Simulation summary

We ran PBEsol on B3 BeS ((110) plane strained biaxially by -1%) and found that its energy relative to the unstrained structure is 2.010 meV per atom and its direction-averaged in-plane stress σ_ip (positive for tension) is -2.246 GPa.